DFT results

| Formula | Space group | Method | Result |
|---|---|---|---|
| YInS2 | R3m | r2SCAN+rVV10 | electron DOS effective mass 1.5 m0; conduction band effective density of states N$_c$ at 300 K 4.6e+19 cm⁻³; energy offset of the second conduction band from the first 0.59 eV; hole effective mass m$_p$* 0.35 m0; DOS effective mass m*$_{DOS}$ (holes) 0.40 m0; effective density of states in the valence band at 300 K 6.3e+18 cm⁻³ |
| C$_8$H$_6$ClN$_3$O | P$\bar{1}$ | r2SCAN+rVV10 | electron DOS effective mass 4.9 m0; conduction band effective density of states N$_c$ at 300 K 2.8e+20 cm⁻³; energy offset of the second conduction band from the first 0.09 eV; hole effective mass m$_p$* 6.4 m0; DOS effective mass m*$_{DOS}$ (holes) 7.7 m0; effective density of states in the valence band at 300 K 5.4e+20 cm⁻³ |
| HgCdTe$_2$ | Cm | r2SCAN+rVV10 | electron DOS effective mass 0.034 m0; conduction band effective density of states N$_c$ at 300 K 1.6e+17 cm⁻³; energy offset of the second conduction band from the first 1.04 eV; hole effective mass m$_p$* 0.54 m0; DOS effective mass m*$_{DOS}$ (holes) 1.3 m0; effective density of states in the valence band at 300 K 3.7e+19 cm⁻³ |
| AgMgNiF$_6$ | C2/c | r2SCAN+U | electron DOS effective mass 4.0 m0; conduction band effective density of states N$_c$ at 300 K 2e+20 cm⁻³; ΔE to next CB (same spin) 0.09 eV; energy distance to the bottom of the conduction band of opposite spin 4.07 eV; hole effective mass m$_p$* 3.5 m0; DOS effective mass m*$_{DOS}$ (holes) 3.3 m0 |
| Ag5Bi2F12 | C2/m | r2SCAN meta-GGA | electron DOS effective mass 4.9 m0; conduction band effective density of states N$_c$ at 300 K 2.7e+20 cm⁻³; ΔE to next CB (same spin) 0.84 eV; energy distance to the bottom of the conduction band of opposite spin 0.89 eV; hole effective mass m$_p$* 5.0 m0; DOS effective mass m*$_{DOS}$ (holes) 6.7 m0 |
| cobalt orthosilicate | Fd$\bar{3}$m | r2SCAN+U | electron DOS effective mass 8.7 m0; conduction band effective density of states N$_c$ at 300 K 6.4e+20 cm⁻³; ΔE to next CB (same spin) 0.00 eV; energy distance to the bottom of the conduction band of opposite spin 0.94 eV; hole effective mass m$_p$* 4.8 m0; DOS effective mass m*$_{DOS}$ (holes) 3.3 m0 |
| C$_6$H$_{12}$Cl$_6$N$_8$O$_2$P$_6$ | P$\bar{1}$ | r2SCAN+rVV10 | electron DOS effective mass 6.6 m0; conduction band effective density of states N$_c$ at 300 K 4.3e+20 cm⁻³; energy offset of the second conduction band from the first 0.09 eV; hole effective mass m$_p$* 16 m0; DOS effective mass m*$_{DOS}$ (holes) 12 m0; effective density of states in the valence band at 300 K 1e+21 cm⁻³ |
| BaFe(AsO$_4$)$_2$ | C2/m | r2SCAN+U | electron DOS effective mass 11 m0; conduction band effective density of states N$_c$ at 300 K 9.4e+20 cm⁻³; ΔE to next CB (same spin) 1.56 eV; hole effective mass m$_p$* 9.5 m0; DOS effective mass m*$_{DOS}$ (holes) 12 m0; effective density of states in the valence band at 300 K 1.1e+21 cm⁻³ |
| orthorhombic perovskite barium metaplumbate | - | r2SCAN meta-GGA | electron DOS effective mass 0.54 m0; conduction band effective density of states N$_c$ at 300 K 9.9e+18 cm⁻³; energy offset of the second conduction band from the first 4.99 eV; hole effective mass m$_p$* 0.88 m0; DOS effective mass m*$_{DOS}$ (holes) 2.8 m0; effective density of states in the valence band at 300 K 1.2e+20 cm⁻³ |
| Rb$_5$Co$_2$O$_4$ | P$\bar{1}$ | r2SCAN meta-GGA | electron DOS effective mass 18 m0; conduction band effective density of states N$_c$ at 300 K 1.9e+21 cm⁻³; ΔE to next CB (same spin) 0.31 eV; DOS effective mass m*$_{DOS}$ (holes) 31 m0; effective density of states in the valence band at 300 K 4.3e+21 cm⁻³; energy separation to the next valence band of the same spin 0.01 eV |
| barium gallate | Cmc2$_1$ | r2SCAN meta-GGA | electron DOS effective mass 0.38 m0; conduction band effective density of states N$_c$ at 300 K 5.8e+18 cm⁻³; energy offset of the second conduction band from the first 1.95 eV; hole effective mass m$_p$* 23 m0; DOS effective mass m*$_{DOS}$ (holes) 22 m0; effective density of states in the valence band at 300 K 2.6e+21 cm⁻³ |
| PbPaF$_6$ | Fm$\bar{3}$m | r2SCAN meta-GGA | electron DOS effective mass 3.7 m0; conduction band effective density of states N$_c$ at 300 K 1.8e+20 cm⁻³; ΔE to next CB (same spin) 0.00 eV; energy distance to the bottom of the conduction band of opposite spin 0.31 eV; DOS effective mass m*$_{DOS}$ (holes) 30 m0; effective density of states in the valence band at 300 K 4.2e+21 cm⁻³ |
| AgIn$_4$AlSe$_8$ | P$\bar{4}$2m | r2SCAN+rVV10 | electron DOS effective mass 0.16 m0; conduction band effective density of states N$_c$ at 300 K 1.6e+18 cm⁻³; energy offset of the second conduction band from the first 1.04 eV; hole effective mass m$_p$* 1.3 m0; DOS effective mass m*$_{DOS}$ (holes) 4.5 m0; effective density of states in the valence band at 300 K 2.4e+20 cm⁻³ |
| CsEr2Cu3S5 | Cmcm | r2SCAN meta-GGA | electron DOS effective mass 1.1 m0; conduction band effective density of states N$_c$ at 300 K 2.8e+19 cm⁻³; energy offset of the second conduction band from the first 0.00 eV; hole effective mass m$_p$* 1.6 m0; DOS effective mass m*$_{DOS}$ (holes) 2.5 m0; effective density of states in the valence band at 300 K 9.7e+19 cm⁻³ |
| Ca$_3$Mg$_2$Cu$_2$Sb$_4$ | P$\bar{3}$m1 | r2SCAN+rVV10 | electron DOS effective mass 1.3 m0; conduction band effective density of states N$_c$ at 300 K 3.7e+19 cm⁻³; energy offset of the second conduction band from the first 0.18 eV; hole effective mass m$_p$* 0.22 m0; DOS effective mass m*$_{DOS}$ (holes) 0.52 m0; effective density of states in the valence band at 300 K 9.4e+18 cm⁻³ |
| Mg$_3$PoO$_6$ | R$\bar{3}$ | r2SCAN meta-GGA | electron DOS effective mass 0.49 m0; conduction band effective density of states N$_c$ at 300 K 8.5e+18 cm⁻³; energy offset of the second conduction band from the first 1.03 eV; hole effective mass m$_p$* 4.8 m0; DOS effective mass m*$_{DOS}$ (holes) 11 m0; effective density of states in the valence band at 300 K 9.5e+20 cm⁻³ |
| Ba$_3$Cr$_2$O$_6$ | R$\bar{3}$c | r2SCAN+U | electron DOS effective mass 6.2 m0; conduction band effective density of states N$_c$ at 300 K 3.9e+20 cm⁻³; ΔE to next CB (same spin) 0.00 eV; energy distance to the bottom of the conduction band of opposite spin 0.49 eV; hole effective mass m$_p$* 8.6 m0; DOS effective mass m*$_{DOS}$ (holes) 15 m0 |
| CoGe(BO3)2 | R-3 | r2SCAN+U | electron DOS effective mass 19 m0; conduction band effective density of states N$_c$ at 300 K 2e+21 cm⁻³; ΔE to next CB (same spin) 0.78 eV; energy distance to the bottom of the conduction band of opposite spin 0.74 eV; hole effective mass m$_p$* 10 m0; DOS effective mass m*$_{DOS}$ (holes) 20 m0 |
| elpasolite Cs$_2$NaGdBr$_6$ | - | r2SCAN+rVV10 | electron DOS effective mass 26 m0; conduction band effective density of states N$_c$ at 300 K 3.4e+21 cm⁻³; ΔE to next CB (same spin) 0.05 eV; energy distance to the bottom of the conduction band of opposite spin 0.92 eV; hole effective mass m$_p$* 1.9 m0; DOS effective mass m*$_{DOS}$ (holes) 6.7 m0 |
| K5Pb2F13 | C2/m | r2SCAN meta-GGA | electron DOS effective mass 1.1 m0; conduction band effective density of states N$_c$ at 300 K 3e+19 cm⁻³; energy offset of the second conduction band from the first 0.86 eV; hole effective mass m$_p$* 20 m0; DOS effective mass m*$_{DOS}$ (holes) 22 m0; effective density of states in the valence band at 300 K 2.5e+21 cm⁻³ |
| Ag$_3$ReCl$_7$ | Cm | r2SCAN+rVV10 | electron DOS effective mass 3.0 m0; conduction band effective density of states N$_c$ at 300 K 1.3e+20 cm⁻³; ΔE to next CB (same spin) 0.07 eV; hole effective mass m$_p$* 4.2 m0; DOS effective mass m*$_{DOS}$ (holes) 6.0 m0; effective density of states in the valence band at 300 K 3.7e+20 cm⁻³ |
| Tl3MnBr6 | P-1 | r2SCAN+U+rVV10 | electron DOS effective mass 1.1 m0; conduction band effective density of states N$_c$ at 300 K 2.8e+19 cm⁻³; ΔE to next CB (same spin) 0.02 eV; hole effective mass m$_p$* 2.4 m0; DOS effective mass m*$_{DOS}$ (holes) 3.3 m0; effective density of states in the valence band at 300 K 1.5e+20 cm⁻³ |
| Cu$_2$MgSe$_2$ | R$\bar{3}$m | r2SCAN meta-GGA | electron DOS effective mass 0.10 m0; conduction band effective density of states N$_c$ at 300 K 8.1e+17 cm⁻³; energy offset of the second conduction band from the first 1.93 eV; hole effective mass m$_p$* 0.77 m0; DOS effective mass m*$_{DOS}$ (holes) 4.2 m0; effective density of states in the valence band at 300 K 2.2e+20 cm⁻³ |
| chromium disulfide | R3m | r2SCAN+rVV10 | electron DOS effective mass 11 m0; conduction band effective density of states N$_c$ at 300 K 8.7e+20 cm⁻³; ΔE to next CB (same spin) 0.05 eV; hole effective mass m$_p$* 4.3 m0; DOS effective mass m*$_{DOS}$ (holes) 7.1 m0; effective density of states in the valence band at 300 K 4.7e+20 cm⁻³ |
| K2SrP4O12 | I-4 | r2SCAN meta-GGA | electron DOS effective mass 0.53 m0; conduction band effective density of states N$_c$ at 300 K 9.8e+18 cm⁻³; energy offset of the second conduction band from the first 1.93 eV; hole effective mass m$_p$* 22 m0; DOS effective mass m*$_{DOS}$ (holes) 24 m0; effective density of states in the valence band at 300 K 3e+21 cm⁻³ |
| KAsP$_2$O$_8$ | R$\bar{3}$ | r2SCAN meta-GGA | electron DOS effective mass 1.2 m0; conduction band effective density of states N$_c$ at 300 K 3.4e+19 cm⁻³; energy offset of the second conduction band from the first 3.26 eV; hole effective mass m$_p$* 3.3 m0; DOS effective mass m*$_{DOS}$ (holes) 5.2 m0; effective density of states in the valence band at 300 K 3e+20 cm⁻³ |
| C14H12Cl2Cu2N6 | C2/c | r2SCAN+rVV10 | electron DOS effective mass 5.4 m0; conduction band effective density of states N$_c$ at 300 K 3.2e+20 cm⁻³; energy offset of the second conduction band from the first 0.04 eV; hole effective mass m$_p$* 38 m0; DOS effective mass m*$_{DOS}$ (holes) 23 m0; effective density of states in the valence band at 300 K 2.7e+21 cm⁻³ |
| Cs$_2$GeP$_2$ | Ibam | r2SCAN+rVV10 | electron DOS effective mass 2.7 m0; conduction band effective density of states N$_c$ at 300 K 1.1e+20 cm⁻³; energy offset of the second conduction band from the first 0.00 eV; hole effective mass m$_p$* 1.0 m0; DOS effective mass m*$_{DOS}$ (holes) 1.1 m0; effective density of states in the valence band at 300 K 2.8e+19 cm⁻³ |
| AuInSnSe$_3$ | Cmcm | r2SCAN+rVV10 | electron DOS effective mass 0.79 m0; conduction band effective density of states N$_c$ at 300 K 1.8e+19 cm⁻³; energy offset of the second conduction band from the first 0.48 eV; hole effective mass m$_p$* 0.35 m0; DOS effective mass m*$_{DOS}$ (holes) 0.66 m0; effective density of states in the valence band at 300 K 1.3e+19 cm⁻³ |
| Rb2Ra2O3 | C2/m | r2SCAN+rVV10 | electron DOS effective mass 0.42 m0; conduction band effective density of states N$_c$ at 300 K 6.7e+18 cm⁻³; energy offset of the second conduction band from the first 2.53 eV; hole effective mass m$_p$* 2.4 m0; DOS effective mass m*$_{DOS}$ (holes) 6.3 m0; effective density of states in the valence band at 300 K 3.9e+20 cm⁻³ |
| RbTlCuCl$_5$ | C2/c | r2SCAN+rVV10 | electron DOS effective mass 0.59 m0; conduction band effective density of states N$_c$ at 300 K 1.1e+19 cm⁻³; energy offset of the second conduction band from the first 1.06 eV; hole effective mass m$_p$* 4.9 m0; DOS effective mass m*$_{DOS}$ (holes) 6.4 m0; effective density of states in the valence band at 300 K 4e+20 cm⁻³ |
| Tl$_3$CoCl$_5$ | I4/mcm | r2SCAN+U+rVV10 | electron DOS effective mass 3.3 m0; conduction band effective density of states N$_c$ at 300 K 1.5e+20 cm⁻³; ΔE to next CB (same spin) 0.07 eV; hole effective mass m$_p$* 1.6 m0; DOS effective mass m*$_{DOS}$ (holes) 5.0 m0; effective density of states in the valence band at 300 K 2.8e+20 cm⁻³ |